Relaxed structures from a DFT study of interstitial F at the coincidence interface of B20 CoSi(001) with Ti(0001)

They can include metastable forms and reference structures, such as a clean host or a free molecule. Learned potentials proposed many of the starting structures, and made any amorphous part.

A periodic cell (Co72FSi72Ti60), relaxed in r2SCAN with the first 39 atoms held:
205
Lattice="8.7644 0 0 -4.3822 13.1466 0 -0.5568 0.8516 22.4265" pbc="T T T"
Ti 0.111 4.222 18.52
Ti 4.551 6.603 18.522
Ti 4.428 11.947 18.452
Ti 4.497 1.356 18.684
Ti 0.084 9.249 18.672
Ti 2.911 4.484 18.986
Ti -1.334 6.698 18.956
Ti -2.708 9.281 19.018
Ti 7.466 1.507 19.138
Ti 1.796 1.921 19.108
Ti 3.014 9.566 19.143
Ti 6.134 4.07 19.152
Ti 1.827 7.018 19.178
Ti 1.752 12.111 19.162
Ti -1.797 12.254 19.228
Si -0.18 3.221 20.836
Si 4.22 3.202 20.804
Co 0.727 5.451 20.755
Co 5.112 5.558 20.763
Si 4.209 7.787 20.784
Co 0.681 0.978 20.904
Co 5.21 1.097 20.881
Si -0.12 7.792 20.871
Co 0.829 9.996 20.851
Co 5.079 10.062 20.914
Si 4.046 12.08 20.899
Si -0.081 12.095 21.037
Si 2.914 1.052 21.503
Si -1.48 5.448 21.462
Si 2.891 5.506 21.492
Si -1.456 9.915 21.501
Co 2.01 3.299 21.65
Co -2.36 7.752 21.628
Co 6.377 3.297 21.727
Co 2.012 7.764 21.725
Si 7.277 1.048 21.767
Si 2.903 9.891 21.763
Co -2.349 12.098 21.817
Co 1.991 12.1 21.922
Co 0.376 5.919 0.528
Co 4.764 5.948 0.514
Co 0.412 1.544 0.604
Co 4.749 1.521 0.559
Si 1.257 3.782 0.566
Si 5.625 3.792 0.572
Si 1.246 8.172 0.646
Si 5.658 8.188 0.615
Co 0.37 10.279 0.667
Co 4.773 10.349 0.68
Si -3.115 12.539 0.711
Si 1.231 12.557 0.729
Si 2.627 1.595 1.42
Co 3.499 3.732 1.444
Si -1.765 5.964 1.354
Si 2.628 5.959 1.396
Si 6.999 1.603 1.454
Co -0.88 3.731 1.461
Co -0.891 8.109 1.49
Co 3.509 8.11 1.515
Si -1.756 10.348 1.487
Si 2.631 10.353 1.545
Co -0.888 12.513 1.552
Co 3.5 12.515 1.583
Co 1.304 4.648 2.736
Co 5.681 4.655 2.727
Co 1.306 0.299 2.821
Co 5.681 0.299 2.823
Si 0.43 2.429 2.824
Si 4.804 2.428 2.817
Si 0.427 6.781 2.785
Si 4.824 6.787 2.794
Co 1.298 9.024 2.798
Co 5.682 9.032 2.79
Si 0.428 11.192 2.872
Si 4.824 11.197 2.884
Si -0.945 4.607 3.599
Si 3.447 4.604 3.604
Si -0.937 8.991 3.635
Si 3.44 0.246 3.677
Si 7.822 0.247 3.693
Co 2.578 2.474 3.691
Co 6.951 2.475 3.696
Co -1.813 6.84 3.654
Co 2.572 6.838 3.657
Si 3.455 8.991 3.655
Co -1.807 11.248 3.722
Co 2.571 11.248 3.735
Co 0.377 5.921 4.923
Co 4.771 5.924 4.935
Co 0.38 1.565 4.996
Co 4.765 1.565 4.994
Si 1.248 3.785 5
Si 5.63 3.79 5.009
Si 1.258 8.171 4.986
Si 5.643 8.175 5.005
Co 0.376 10.328 4.987
Co 4.769 10.33 4.999
Si -3.127 12.573 5.07
Si 1.254 12.575 5.063
Si -1.766 5.975 5.791
Si 2.63 5.966 5.78
Co -0.893 8.139 5.839
Si 2.64 10.385 5.85
Si 2.619 1.612 5.866
Si 7 1.612 5.871
Co -0.893 3.734 5.872
Co 3.498 3.735 5.874
Co 3.502 8.13 5.85
Si -1.762 10.392 5.852
Co -0.89 12.536 5.923
Co 3.494 12.526 5.938
Co 1.309 4.659 7.119
Co 5.683 4.666 7.147
Si 0.433 6.809 7.115
Co -3.079 9.06 7.147
Co 1.321 9.063 7.104
Co 1.308 0.303 7.217
Co 5.7 0.3 7.218
Si 4.82 6.816 7.183
Si 0.443 11.22 7.228
Si 0.425 2.435 7.265
Si 4.818 2.439 7.27
Si 4.815 11.213 7.291
Si -0.965 4.62 7.981
Si 3.454 4.63 8.007
Co 2.592 6.828 7.955
Co -1.815 6.89 7.991
Si -0.94 9.02 7.959
Si 3.474 9.002 8.001
Co 2.588 2.495 8.108
Co 6.947 2.5 8.149
Co 2.584 11.217 8.109
Co -1.814 11.265 8.099
Si -0.936 13.391 8.093
Si 3.45 13.375 8.11
Co 0.347 5.942 9.201
Si 1.287 8.167 9.25
Co 4.774 5.945 9.323
Co 0.393 10.28 9.298
Co 4.767 1.543 9.441
Co 0.374 1.564 9.437
Co 4.778 10.279 9.43
Si 1.251 3.835 9.46
Si 5.68 8.151 9.528
Si 1.265 12.492 9.534
Si 5.639 3.797 9.613
Si -3.101 12.555 9.659
Si -1.729 6.042 10.118
Si 2.439 5.995 10.147
Co 3.441 8.007 10.117
Co -0.786 8.102 10.116
Si -1.735 10.256 10.165
Si 2.613 1.614 10.26
Si 6.973 1.611 10.311
Co -0.861 3.791 10.28
Co 3.439 3.917 10.253
Si 2.553 10.221 10.291
Co 3.465 12.4 10.318
Co -0.872 12.51 10.328
Ti 1.415 8.285 11.83
Ti 5.486 5.306 11.923
Ti 0.233 5.504 11.854
Ti 4.516 2.698 12.027
Ti 0.148 10.793 11.959
Ti 0 0.517 12.056
Ti 1.412 3.021 12.052
Ti 4.371 8.42 12.099
Ti -3.077 11.192 12.098
Ti 1.286 13.363 12.064
Ti -1.58 8.65 12.256
Ti 7.366 3.192 12.486
Ti -1.44 13.565 12.503
Ti 2.993 5.772 12.559
Ti 2.979 11.148 12.63
F -0.168 7.26 12.931
Ti -1.497 6.299 14.235
Ti 7.251 1.105 14.316
Ti 2.959 3.701 14.299
Ti 2.865 8.975 14.286
Ti -3.164 9.482 14.329
Ti 1.236 1.532 14.373
Ti 5.585 4.122 14.376
Ti 1.302 6.764 14.352
Ti -1.443 11.62 14.368
Ti 1.167 12.064 14.439
Ti 0.264 4.177 14.6
Ti 4.67 6.824 14.606
Ti 4.595 1.521 14.71
Ti 0.253 9.543 14.727
Ti -4.144 12.113 14.708
Ti 2.864 5.667 16.399
Ti 7.212 3.011 16.492
Ti -1.586 8.248 16.48
Ti 2.741 10.891 16.473
Ti -1.584 13.538 16.591
Ti 1.864 3.092 16.705
Ti 6.257 5.607 16.693
Ti 0.185 6.134 16.695
Ti 1.837 8.308 16.732
Ti 0.175 0.912 16.796
Ti 4.481 8.744 16.787
Ti -2.541 10.896 16.774
Ti 1.892 13.56 16.791
Ti 4.508 3.475 16.853
Ti 0.093 11.416 16.919

A periodic cell (Co72FSi72Ti60), relaxed in r2SCAN with the first 39 atoms held:
205
Lattice="8.7644 0 0 -4.3822 13.1466 0 -0.5568 0.8516 22.4265" pbc="T T T"
Ti 0.111 4.222 18.52
Ti 4.551 6.603 18.522
Ti 4.428 11.947 18.452
Ti 4.497 1.356 18.684
Ti 0.084 9.249 18.672
Ti 2.911 4.484 18.986
Ti -1.334 6.698 18.956
Ti -2.708 9.281 19.018
Ti 7.466 1.507 19.138
Ti 1.796 1.921 19.108
Ti 3.014 9.566 19.143
Ti 6.134 4.07 19.152
Ti 1.827 7.018 19.178
Ti 1.752 12.111 19.162
Ti -1.797 12.254 19.228
Si -0.18 3.221 20.836
Si 4.22 3.202 20.804
Co 0.727 5.451 20.755
Co 5.112 5.558 20.763
Si 4.209 7.787 20.784
Co 0.681 0.978 20.904
Co 5.21 1.097 20.881
Si -0.12 7.792 20.871
Co 0.829 9.996 20.851
Co 5.079 10.062 20.914
Si 4.046 12.08 20.899
Si -0.081 12.095 21.037
Si 2.914 1.052 21.503
Si -1.48 5.448 21.462
Si 2.891 5.506 21.492
Si -1.456 9.915 21.501
Co 2.01 3.299 21.65
Co -2.36 7.752 21.628
Co 6.377 3.297 21.727
Co 2.012 7.764 21.725
Si 7.277 1.048 21.767
Si 2.903 9.891 21.763
Co -2.349 12.098 21.817
Co 1.991 12.1 21.922
Co 0.379 5.912 0.525
Co 4.767 5.942 0.511
Co 0.416 1.536 0.602
Co 4.751 1.514 0.557
Si 1.259 3.775 0.563
Si 5.626 3.785 0.57
Si 1.248 8.166 0.644
Si 5.659 8.182 0.613
Co 0.373 10.273 0.665
Co 4.776 10.343 0.679
Si -3.114 12.532 0.711
Si 1.232 12.55 0.729
Si -1.763 5.953 1.35
Si 2.629 1.582 1.418
Co 3.502 3.719 1.44
Si 2.63 5.948 1.391
Si 7 1.59 1.452
Co -0.877 3.718 1.457
Co -0.888 8.099 1.487
Co 3.511 8.1 1.512
Si -1.753 10.337 1.485
Si 2.633 10.343 1.543
Co -0.885 12.5 1.551
Co 3.503 12.503 1.582
Co 1.308 4.63 2.731
Co 5.685 4.637 2.722
Co 1.311 0.28 2.822
Co 5.686 0.28 2.824
Si 0.433 2.409 2.821
Si 4.807 2.409 2.813
Si 0.431 6.766 2.778
Si 4.828 6.772 2.788
Co 1.302 9.01 2.796
Co 5.687 9.017 2.788
Si 0.432 11.176 2.872
Si 4.828 11.181 2.884
Si -0.941 4.585 3.592
Si 3.452 4.581 3.595
Co -1.807 6.821 3.647
Co 2.577 6.818 3.648
Si -0.932 8.973 3.633
Si 3.444 0.221 3.678
Si 7.826 0.224 3.694
Co 2.583 2.447 3.686
Co 6.956 2.45 3.692
Si 3.46 8.972 3.652
Co -1.801 11.226 3.723
Co 2.577 11.227 3.735
Co 0.384 5.895 4.912
Co 4.778 5.899 4.922
Co 0.386 1.535 4.991
Co 4.772 1.534 4.99
Si 1.253 3.756 4.986
Si 5.635 3.761 4.997
Si 1.263 8.147 4.976
Si 5.65 8.152 4.999
Co 0.38 10.304 4.986
Co 4.777 10.306 4.998
Si -3.121 12.544 5.072
Si 1.259 12.545 5.068
Si -1.761 5.944 5.777
Si 2.637 5.933 5.761
Co -0.886 8.111 5.837
Co 3.51 8.102 5.841
Si 2.65 10.359 5.849
Si 2.625 1.575 5.861
Si 7.003 1.578 5.868
Co -0.885 3.7 5.86
Co 3.504 3.698 5.857
Si -1.755 10.363 5.857
Co -0.883 12.499 5.929
Co 3.501 12.492 5.943
Co 1.315 4.62 7.102
Co 5.694 4.625 7.127
Si 0.437 6.766 7.096
Co -3.07 9.028 7.146
Co 1.326 9.036 7.087
Si 0.432 2.394 7.25
Si 4.829 6.78 7.166
Si 0.447 11.185 7.248
Co -3.066 13.409 7.219
Co 1.326 13.408 7.224
Si 4.825 2.399 7.265
Si 4.825 11.176 7.304
Co 2.608 6.766 7.928
Si -0.96 4.58 7.967
Si 3.467 4.58 7.981
Co -1.813 6.846 7.975
Si -0.937 8.975 7.966
Si 3.488 8.964 7.991
Co 2.601 2.447 8.096
Co 6.952 2.464 8.142
Co -1.803 11.218 8.128
Co 2.591 11.178 8.126
Si -0.926 13.35 8.096
Si 3.455 13.337 8.11
Co 0.366 5.897 9.177
Si 1.288 8.117 9.158
Co 4.786 5.886 9.287
Co 0.4 10.222 9.329
Co 0.381 1.528 9.422
Co 4.766 1.506 9.447
Si 1.252 3.792 9.402
Co 4.801 10.223 9.449
Si 5.646 3.754 9.622
Si 5.694 8.084 9.551
Si 1.275 12.452 9.568
Si -3.096 12.513 9.665
Si 2.442 5.913 10.14
Si -1.732 5.964 10.089
Co 3.445 7.931 10.078
Co -0.762 7.991 10.12
Co 3.434 3.87 10.236
Si -1.718 10.154 10.205
Si 2.604 1.588 10.27
Si 6.986 1.588 10.299
Co -0.849 3.758 10.275
Si 2.576 10.173 10.301
Co 3.477 12.365 10.327
Co -0.868 12.47 10.338
Ti 1.482 8.08 11.63
Ti 5.443 5.343 11.925
Ti 0.041 0.545 12.031
Ti 4.481 2.721 12.04
Ti 1.395 3.119 12.001
Ti 0.088 5.619 11.963
Ti 0.092 10.917 11.977
Ti 4.322 8.456 12.1
Ti -3.019 11.177 12.123
Ti 1.319 13.406 12.081
Ti -1.543 8.331 12.293
Ti 7.334 3.195 12.479
Ti -1.42 13.569 12.522
Ti 2.897 5.819 12.6
Ti 3.035 11.179 12.627
F 0.233 9.091 12.85
Ti -1.547 6.289 14.197
Ti 7.271 1.123 14.318
Ti 2.948 3.726 14.3
Ti 1.12 6.822 14.345
Ti -3.151 9.488 14.325
Ti 1.242 1.574 14.354
Ti 5.563 4.141 14.367
Ti 2.933 9.015 14.387
Ti -1.458 11.704 14.442
Ti 1.173 12.094 14.443
Ti 0.252 4.221 14.58
Ti 4.636 6.852 14.59
Ti 4.609 1.553 14.719
Ti -4.135 12.139 14.708
Ti 0.193 9.627 14.835
Ti 2.829 5.702 16.372
Ti 7.21 3.031 16.483
Ti -1.585 8.243 16.47
Ti 2.744 10.923 16.487
Ti -1.587 13.577 16.608
Ti 1.854 3.112 16.703
Ti 6.25 5.621 16.695
Ti 0.187 6.142 16.728
Ti 1.824 8.335 16.744
Ti 0.18 0.926 16.793
Ti 4.476 8.748 16.785
Ti -2.532 10.91 16.787
Ti 1.901 13.589 16.798
Ti 4.498 3.503 16.856
Ti 0.096 11.469 16.963

A periodic cell (Co72FSi72Ti60), relaxed in r2SCAN with the first 39 atoms held:
205
Lattice="8.7644 0 0 -4.3822 13.1466 0 -0.5568 0.8516 22.4265" pbc="T T T"
Ti 0.111 4.222 18.52
Ti 4.551 6.603 18.522
Ti 4.428 11.947 18.452
Ti 4.497 1.356 18.684
Ti 0.084 9.249 18.672
Ti 2.911 4.484 18.986
Ti -1.334 6.698 18.956
Ti -2.708 9.281 19.018
Ti 7.466 1.507 19.138
Ti 1.796 1.921 19.108
Ti 3.014 9.566 19.143
Ti 6.134 4.07 19.152
Ti 1.827 7.018 19.178
Ti 1.752 12.111 19.162
Ti -1.797 12.254 19.228
Si -0.18 3.221 20.836
Si 4.22 3.202 20.804
Co 0.727 5.451 20.755
Co 5.112 5.558 20.763
Si 4.209 7.787 20.784
Co 0.681 0.978 20.904
Co 5.21 1.097 20.881
Si -0.12 7.792 20.871
Co 0.829 9.996 20.851
Co 5.079 10.062 20.914
Si 4.046 12.08 20.899
Si -0.081 12.095 21.037
Si 2.914 1.052 21.503
Si -1.48 5.448 21.462
Si 2.891 5.506 21.492
Si -1.456 9.915 21.501
Co 2.01 3.299 21.65
Co -2.36 7.752 21.628
Co 6.377 3.297 21.727
Co 2.012 7.764 21.725
Si 7.277 1.048 21.767
Si 2.903 9.891 21.763
Co -2.349 12.098 21.817
Co 1.991 12.1 21.922
Co 0.377 5.915 0.527
Co 4.766 5.943 0.513
Co 0.415 1.537 0.603
Co 4.751 1.515 0.558
Si 1.258 3.777 0.565
Si 5.626 3.787 0.572
Si 1.247 8.167 0.647
Si 5.658 8.183 0.615
Co 0.372 10.273 0.667
Co 4.775 10.344 0.681
Si -3.115 12.533 0.712
Si 1.231 12.551 0.731
Si 2.628 1.585 1.419
Co 3.501 3.723 1.443
Si -1.764 5.957 1.353
Si 2.629 5.951 1.395
Si 7 1.593 1.454
Co -0.878 3.722 1.459
Co -0.889 8.101 1.491
Co 3.51 8.103 1.516
Si -1.754 10.339 1.487
Si 2.632 10.344 1.546
Co -0.886 12.502 1.554
Co 3.501 12.504 1.584
Co 1.307 4.636 2.734
Co 5.683 4.644 2.726
Co 1.309 0.284 2.823
Co 5.684 0.284 2.825
Si 0.432 2.414 2.822
Si 4.806 2.414 2.815
Si 0.43 6.771 2.785
Si 4.826 6.776 2.794
Co 1.3 9.014 2.801
Co 5.685 9.02 2.794
Si 0.43 11.178 2.876
Si 4.825 11.183 2.888
Si -0.943 4.593 3.596
Si 3.45 4.589 3.601
Si -0.934 8.977 3.639
Si 3.443 0.226 3.679
Si 7.824 0.227 3.695
Co 2.581 2.455 3.688
Co 6.953 2.457 3.693
Co -1.81 6.827 3.654
Co 2.575 6.825 3.658
Si 3.457 8.976 3.659
Co -1.803 11.229 3.727
Co 2.574 11.229 3.741
Co 0.382 5.905 4.921
Co 4.774 5.907 4.934
Co 0.384 1.542 4.991
Co 4.77 1.542 4.991
Si 1.252 3.767 4.988
Si 5.632 3.771 5.003
Si 1.262 8.155 4.992
Si 5.645 8.157 5.009
Co 0.381 10.307 4.995
Co 4.772 10.309 5.005
Si -3.123 12.548 5.072
Si 1.257 12.551 5.069
Si 2.635 5.948 5.778
Si -1.763 5.955 5.786
Co -0.889 8.119 5.844
Si 2.624 1.583 5.859
Si 7.001 1.586 5.867
Co -0.889 3.714 5.859
Co 3.502 3.712 5.866
Co 3.502 8.109 5.857
Si -1.756 10.365 5.861
Si 2.642 10.359 5.861
Co -0.884 12.506 5.929
Co 3.498 12.497 5.942
Co 1.311 4.636 7.106
Co 5.684 4.639 7.14
Si 0.441 6.79 7.113
Co 1.325 9.033 7.122
Si 0.43 2.404 7.237
Si 4.82 6.791 7.182
Co -3.075 9.032 7.155
Si 0.447 11.188 7.249
Co -3.068 13.415 7.217
Co 1.32 13.417 7.225
Si 4.821 2.408 7.267
Si 4.819 11.178 7.299
Si -0.96 4.597 7.963
Si 3.46 4.602 7.996
Co 2.593 6.794 7.968
Co -1.808 6.867 7.984
Si -0.932 8.98 7.982
Si 3.475 8.963 8.021
Co 2.6 2.459 8.087
Co 6.953 2.479 8.132
Co -1.803 11.219 8.114
Co 2.589 11.184 8.131
Si 3.45 13.344 8.104
Si -0.926 13.359 8.095
Co 0.355 5.915 9.186
Co 4.774 5.915 9.314
Si 1.291 8.124 9.281
Co 0.395 10.236 9.332
Co 0.371 1.545 9.407
Si 1.245 3.811 9.379
Co 4.787 10.234 9.446
Co 4.767 1.517 9.458
Si 5.686 8.105 9.524
Si 5.644 3.784 9.588
Si -3.1 12.515 9.615
Si 1.268 12.463 9.563
Si -1.727 5.988 10.081
Co 3.451 7.949 10.145
Si 2.58 1.612 10.245
Co 3.432 3.873 10.239
Si 2.418 5.934 10.171
Co -0.774 8.035 10.197
Si -1.724 10.177 10.198
Si 6.983 1.627 10.287
Co -0.846 3.781 10.274
Si 2.57 10.186 10.309
Co 3.49 12.393 10.318
Co -0.889 12.489 10.329
Ti 0.086 0.624 11.938
Ti 5.493 5.358 11.925
Ti 0.106 5.683 11.947
Ti 1.401 8.279 11.88
Ti 4.637 2.738 12.001
Ti 1.439 3.202 11.969
Ti 0.189 10.824 11.958
Ti -3.068 11.144 12.046
Ti 4.42 8.427 12.106
Ti 1.444 13.382 12.079
Ti 3.192 0.512 12.425
Ti -1.434 8.577 12.4
Ti 7.422 3.207 12.499
Ti 2.954 5.879 12.585
Ti 3.001 11.117 12.639
F -2.878 12.868 13.305
Ti -1.507 6.379 14.176
Ti 7.274 1.139 14.345
Ti 2.987 3.74 14.268
Ti 1.15 6.856 14.315
Ti 2.857 8.98 14.315
Ti -3.195 9.5 14.34
Ti 1.251 1.632 14.354
Ti 5.623 4.163 14.364
Ti -1.43 11.631 14.4
Ti 1.167 12.063 14.438
Ti 0.286 4.257 14.597
Ti 4.65 6.846 14.605
Ti 4.621 1.558 14.713
Ti 0.22 9.486 14.659
Ti 4.524 12.091 14.769
Ti 2.835 5.698 16.374
Ti -1.592 8.268 16.447
Ti 7.232 3.029 16.492
Ti 2.717 10.888 16.515
Ti -1.561 13.562 16.642
Ti 1.875 3.11 16.69
Ti 6.27 5.632 16.683
Ti 0.195 6.175 16.731
Ti 0.185 0.917 16.771
Ti 4.517 3.507 16.841
Ti 1.834 8.329 16.754
Ti 4.477 8.756 16.795
Ti -2.554 10.919 16.765
Ti 1.893 13.567 16.792
Ti 0.076 11.405 16.901

A slab (Co72FSi72Ti60, net moment 18.9 μB), relaxed in r2SCAN with the first 39 atoms held:
205
Lattice="8.7644 0 0 -4.3822 13.1466 0 0 0 33.56" pbc="T T F"
Ti 4.428 11.947 12.849
Ti 0.111 4.222 12.916
Ti 4.551 6.603 12.919
Ti 4.497 1.356 13.08
Ti 0.084 9.249 13.068
Ti 2.911 4.484 13.382
Ti -1.334 6.698 13.352
Ti -2.708 9.281 13.414
Ti 7.466 1.507 13.534
Ti 1.796 1.921 13.504
Ti 6.134 4.07 13.548
Ti 3.014 9.566 13.54
Ti 1.827 7.018 13.574
Ti 1.752 12.111 13.559
Ti -1.797 12.254 13.624
Si -0.18 3.221 15.232
Si 4.22 3.202 15.201
Co 0.727 5.451 15.152
Co 5.112 5.558 15.16
Si 4.209 7.787 15.181
Co 0.829 9.996 15.248
Co 0.681 0.978 15.3
Co 5.21 1.097 15.277
Si -0.12 7.792 15.267
Co 5.079 10.062 15.31
Si 4.046 12.08 15.295
Si -0.081 12.095 15.434
Si 2.914 1.052 15.899
Si -1.48 5.448 15.858
Si 2.891 5.506 15.888
Si -1.456 9.915 15.897
Co 2.01 3.299 16.046
Co -2.36 7.752 16.024
Co 6.377 3.297 16.123
Co 2.012 7.764 16.122
Si 7.277 1.048 16.164
Si 2.903 9.891 16.159
Co -2.349 12.098 16.213
Co 1.991 12.1 16.318
F 1.548 4.888 5.391
Ti 5.716 0.446 6.544
Ti 1.383 3.145 6.481
Ti -0.002 5.685 6.475
Ti 5.717 5.743 6.504
Ti 4.358 8.261 6.534
Ti -3.085 11.033 6.54
Ti 0.046 0.397 6.559
Ti 4.492 2.928 6.593
Ti 1.302 8.479 6.55
Ti -0.037 10.918 6.574
Ti 2.966 5.769 6.782
Ti -1.401 8.457 6.823
Ti 2.996 0.603 6.855
Ti 7.401 3.202 6.873
Ti 2.966 11.125 6.864
Ti 2.95 3.777 8.647
Ti -1.47 6.45 8.626
Ti 7.272 1.173 8.665
Ti 1.261 1.534 8.718
Ti 5.664 4.154 8.733
Ti 1.263 6.808 8.657
Ti 2.91 9.094 8.675
Ti -3.112 9.422 8.695
Ti -1.505 11.736 8.707
Ti 1.222 12.039 8.764
Ti 0.232 4.208 8.96
Ti 4.576 6.799 8.957
Ti 4.538 12.067 9.048
Ti 4.57 1.525 9.072
Ti 0.148 9.462 9.052
Ti 2.831 5.689 10.818
Ti 7.221 3.014 10.908
Ti -1.585 8.262 10.919
Ti 2.742 10.911 10.923
Ti 2.796 0.412 11.007
Ti 1.849 3.097 11.079
Ti 6.253 5.617 11.083
Ti 0.199 6.151 11.105
Ti 1.821 8.331 11.122
Ti -2.563 10.912 11.133
Ti 6.257 0.413 11.152
Ti 0.17 0.892 11.169
Ti 4.506 3.49 11.227
Ti 4.468 8.734 11.157
Ti 0.082 11.412 11.274
Co 4.208 6.795 17.34
Co -0.154 2.401 17.425
Co 4.192 2.366 17.384
Si 0.703 4.636 17.39
Si 5.064 4.641 17.401
Co -0.188 6.769 17.355
Si 5.096 9.033 17.445
Si 0.698 0.237 17.53
Si 5.06 0.257 17.549
Si 0.688 9.016 17.477
Co -0.199 11.127 17.488
Co 4.214 11.191 17.508
Si 2.067 2.446 18.24
Si 2.067 6.809 18.227
Si 6.438 6.813 18.188
Si 6.437 2.445 18.282
Co -1.435 4.572 18.285
Co 2.941 4.585 18.274
Co -1.449 8.947 18.324
Co 2.948 8.951 18.348
Si -2.322 11.182 18.319
Co 2.942 0.196 18.366
Co 7.322 0.207 18.408
Si 2.07 11.191 18.373
Co 0.751 1.141 19.632
Co 5.109 1.138 19.64
Si 4.244 3.276 19.64
Co 0.738 5.498 19.564
Co 5.125 5.504 19.559
Si -0.134 7.624 19.634
Si 4.263 7.63 19.637
Co 0.734 9.861 19.634
Co 5.122 9.864 19.631
Si -0.128 3.276 19.65
Si -0.136 12.021 19.705
Si 4.26 12.028 19.71
Si -1.5 5.454 20.439
Si 2.885 5.455 20.438
Si 2.876 1.08 20.496
Si 7.259 1.083 20.508
Co 2.017 3.323 20.513
Co 6.39 3.32 20.516
Co -2.37 7.678 20.507
Co 2.008 7.678 20.508
Si -1.499 9.816 20.483
Si 2.886 9.816 20.498
Co -2.368 12.072 20.552
Co 2.007 12.074 20.566
Co -0.182 2.403 21.804
Co 4.195 2.404 21.805
Si 0.691 4.637 21.837
Si 5.071 4.637 21.837
Co -0.185 6.764 21.791
Co 4.199 6.764 21.788
Co -0.188 11.143 21.825
Co 4.197 11.147 21.826
Si 0.69 0.255 21.87
Si 5.066 0.255 21.874
Si 0.691 8.998 21.859
Si 5.076 8.999 21.858
Co 2.928 0.206 22.736
Co 7.312 0.207 22.737
Si 2.057 2.449 22.665
Si 6.439 2.45 22.667
Co -1.451 4.587 22.711
Co 2.931 4.587 22.712
Si 2.062 6.817 22.654
Si 6.443 6.817 22.654
Co -1.453 8.959 22.727
Co 2.929 8.958 22.728
Si -2.321 11.201 22.682
Si 2.061 11.2 22.686
Co 0.749 1.135 24.005
Co 5.13 1.135 24.005
Co 0.747 5.511 23.989
Co 5.129 5.511 23.989
Co 0.748 9.888 24.005
Co 5.131 9.889 24.004
Si -0.143 3.273 24.067
Si 4.239 3.273 24.067
Si -0.142 7.644 24.064
Si 4.242 7.644 24.064
Si -0.142 12.032 24.079
Si 4.241 12.033 24.079
Si 2.872 1.067 24.889
Si 7.255 1.067 24.89
Co 1.992 3.296 24.891
Co 6.374 3.296 24.891
Si -1.509 5.447 24.876
Si 2.873 5.447 24.876
Co -2.39 7.671 24.889
Co 1.992 7.672 24.889
Si -1.508 9.826 24.888
Si 2.875 9.825 24.888
Co -2.39 12.056 24.901
Co 1.992 12.056 24.901
Co -0.149 2.364 26.171
Co 4.233 2.364 26.171
Co -0.148 6.74 26.167
Co 4.235 6.741 26.166
Co -0.148 11.123 26.178
Co 4.234 11.123 26.177
Si 0.722 0.216 26.438
Si 5.104 0.216 26.438
Si 0.723 4.598 26.432
Si 5.106 4.598 26.431
Si 0.724 8.974 26.435
Si 5.106 8.975 26.434
Co 2.91 0.155 27.013
Co 7.292 0.155 27.013
Co -1.471 4.538 27.005
Co 2.912 4.538 27.005
Co -1.47 8.915 27.01
Co 2.912 8.915 27.01
Si 2.091 2.366 27.056
Si 6.473 2.366 27.055
Si 2.092 6.743 27.051
Si 6.475 6.743 27.051
Si -2.29 11.124 27.061
Si 2.093 11.124 27.061
